{"formula": "alpha-aluminum oxide", "case": "C_Al–C_Al center, -2 charge state, C_i symmetry", "xc": "RPBE at r2SCAN's lattice", "d(C–C) at the defect [Å]": 1.312}
{"formula": "w-Zn0.67Mg0.33O with 8.33% S on the anion sublattice", "case": "σ = 0, single SQS configuration, Zn32Mg16O44S4", "xc": "LDA", "remark": "not checked against measurements", "a [Å]": 3.247, "cell length c [Å]": 5.200}
{"formula": "substitutional Ti on the Al sublattice at the L12 Al3Sc Σ11[1-10](113) STGB", "case": "replacing Al at the most open boundary site, coverage of one solute atom per 1.11 nm²", "xc": "r2SCAN", "remark": "not checked against measurements", "segregation energy relative to a substitutional site in bulk Al3Sc (negative = favorable segregation) [eV]": -0.29}
{"formula": "an O vacancy with added H near the interface of HfO2/SiO2 on Si(001) (model 2)", "case": "1.0 Å into the amorphous SiO2 from interface 1, the upper (001) face of Si against SiO2", "xc": "r2SCAN", "remark": "one site in one model; not checked against measurements", "defect passivation energy with chemical potentials set by H2 molecules (Fermi energy at Si midgap, negative if exothermic) [eV]": 0.04}
{"formula": "m-hafnia", "case": "Br_O center, charge 0, spin 1/2, on the O site with 3 Hf at a mean 2.08 Å, about C1 symmetry, nucleus: O with 4 Hf at 2.12 to 2.21 Å, 2.12 Å from the atom with the most spin", "xc": "r2SCAN on HSE06 geometries", "electric quadrupole interaction constant eQV_zz/h of O-17 [MHz]": -1.08, "net spin within the atom's Voronoi cell [electrons]": 0.040}
{"formula": "*RuCl4 → *RuCl3 + *Cl on the Al/Ru-terminated RuAl(110) facet", "xc": "optB88-vdW//rev-vdW-DF2", "remark": "this method puts whole depositions too far uphill", "reaction energy for separately adsorbed reactants and products [eV]": 0.38}
{"formula": "unmodified (-111) face of monoclinic-phase ZrO2", "case": "ligand transfer O* + SiF4 → O-SiF3* + F*, which hands F to a top Zr atom (originally bonded to 6 O), 1.33 nm^2 surface supercell", "xc": "HSE06-D3(BJ)//r2SCAN+rVV10", "remark": "not checked against measurements; a higher saddle may lie on the way; the saddle covers only a later part of the step", "activation energy E_a, referenced to the adsorbed state [eV]": 0.11, "transition state energy with respect to the separated reactants [eV]": -1.86}
{"formula": "H3PO4-assisted aqueous-phase reaction Ge(OH)3-GeH3 + H2O (Ge–Ge cleavage, Ge cluster model)", "case": "3 additional explicit H₂O, etchant at 1 mol L⁻¹, associative reaction path", "xc": "PBE0-D3(BJ)/SMD//B3LYP-D4", "remark": "this method missed its lab check; the change with temperature is unreliable; ωB97M-V's barriers for Ge and SiGe are far above those from measured etch rates", "lg(k/s⁻¹) per bond from Eyring theory at 80 °C and c(etchant) = 1 mol/L": -11.6, "lg(k/s⁻¹) per bond from Eyring theory at 160 °C and c(etchant) = 1 mol/L": -9.0}